* methylated amorphous SiO2 (a model of SiOCH), with 2.8 Si-CH3 and 1.4 OH per nm², full inhibitor layer of methanesulfonic acid (bound by MeSO3H + OH* → CH3SO3* + H2O), 1.45 nm² cell, 0.7 molecules per nm²: r2SCAN+rVV10 (remark: another form might fill its gaps; one patch of a glass that a learned potential made; the slab may have a lower form) average oxygen–silicon distance for the bonds that attach the adsorbate to the surface 1.66 Å, mean net Bader charge of the largest adsorbed fragment per molecule -0.86 e, shift in the slab cell's dipole moment on inhibitor coverage, relative to the uninhibited surface (positive end towards vacuum counted as positive) 0.05 e Å
* non-crystalline Si3N4 with 4.3 surface NH2 and 4.3 surface NH per square nanometer, inhibitor layer of acetic acid (bound by AcOH + NH2* → C2H3O2* + NH3), 1.16 nm² cell, 0.9 molecules per nm²: r2SCAN+rVV10 (remark: one patch of a glass that a learned potential made; the slab has a lower form) average oxygen–silicon distance for the bonds that attach the adsorbate to the surface 1.71 Å, mean net Bader charge of the largest adsorbed fragment per molecule -0.88 e, shift in the slab cell's dipole moment on inhibitor coverage, relative to the uninhibited surface (positive end towards vacuum counted as positive) -0.05 e Å